DFT results

BiSr2CsO5 (Immm) | r²SCAN | electrons per atom (filled shells, Cs 5p) 5.9 | band centre from the valence band top (filled shells, Cs 5p) -6.93 eV | electrons per atom (filled shells, Bi 6s) 1.0 | band centre from the valence band top (filled shells, Bi 6s) -8.40 eV | electrons per atom (filled shells, Bi 6p) 1.1 | band centre from the valence band top (filled shells, Bi 6p) -3.47 eV
GaFeNd3Se7 (P6_3) | r²SCAN | electrons per atom (filled shells, Se 4p) 4.7 | band centre from the valence band top (filled shells, Se 4p) -2.85 eV
Cs2ReO2F4 (C2/m) | r2SCAN shifted to the HSE06 gap | onset of direct absorption at 1 per μm 4.01 eV | calculated onset above band gap 0.68 eV | onset of direct absorption at 10 per μm 5.78 eV | direct absorption at 589 nm 0.00 per μm | efficiency of an ideal solar cell 0.5 μm thick by direct absorption 0.0 %
ZnCu11 (P2/m) | r²SCAN | energy of formation -0.02 eV/atom
SrTeS3 (P2_1/m) | r2SCAN+rVV10 | energy above hull 109 meV/atom | cohesive energy 3.66 eV/atom | density 4.11 g/cm³ | formation energy with spin-orbit coupling -0.917 eV/atom
CsAuSe2O8 (C2/m) | r²SCAN | electron mass (along b) 0.69 m_e | electron mass (at 5° from c) 32 m_e
NiMn3 (Fm-3m) | r²SCAN | net moment 1.17 μB/atom
ZrAgSn2 (P4/nmm) | r²SCAN | interband ε2 (0.5 eV) 39 | interband ε2 (0.75 eV) 30 | interband ε2 (1 eV) 35 | interband ε2 (1.25 eV) 32 | interband ε2 (1.5 eV) 29 | interband ε2 (2 eV) 26
YAgLi2Br6 (C2) | HSE06 | calculated band gap 4.74 eV
MgCaSrSbP (Cmc2_1) | r2SCAN+rVV10 shifted to the HSE06 gap | refractive index at long wavelengths 2.86 | electronic permittivity 8.19 | refractive index at 589 nm 3.48 | birefringence at long wavelengths 0.033 | birefringence at 589 nm 0.377 | onset of direct absorption at 1 per μm 1.54 eV
ZrY4Si3 (P-31m) | r²SCAN | states at the Fermi level 0.52 per eV per atom
ZnPt2Pd3 (Cmmm) | r²SCAN | interband ε2 (3 eV) 10 | interband ε2 (5 eV) 4.6